Computed values

Within GGA-PBE, ZrRuGe in Ima2 is found to have a density of 8.77 g/cm³, an energy above competing phases of -119 meV/atom, a cohesive energy of 6.35 eV/atom and a states at Fermi level of 0.40 per eV per atom. MnTlAs in I4/mmm was studied in r²SCAN, where its density equals 6.72 g/cm³, its energy above competing phases equals 19 meV/atom, its cohesive energy equals 3.02 eV/atom and its states at Fermi level equals 0.02 per eV per atom.